[rev-vdW-DF2] a-SiO2 surface at a coverage of 4.1 OH/nm², band of the Si-O stretch of OH bonded to Si (mixed with the motion of the slab's own bonds; bend of OH bonded to Si; the lower in wavenumber of 2 such; one mode per cell) at the reacting site after the step O-H* + SiH3(NiPr2) → O-SiH3* + HNiPr2, 1.5 nm² cell (remark: such values missed their lab check in r2SCAN+rVV10; one small patch, and a learned potential made the glass; the product may have lower forms): harmonic wavenumber = 911 cm⁻¹
[HSE06 on r2SCAN geometries] a-InGaZnO4 (cooling rate 3 K/ps), Ga atom (bonded to 5 O; 3.43 Å from the defect) at an O vacancy (charge 0; the missing O was bonded to 3 In; nearest metals In at 1.9 Å, In at 2.0 Å, In at 2.1 Å, Zn at 2.9 Å and Ga at 3.4 Å) (remark: such values missed their lab check; a learned potential made the glass): ⁷¹Ga quadrupole coupling constant (C_Q) = -21.8 MHz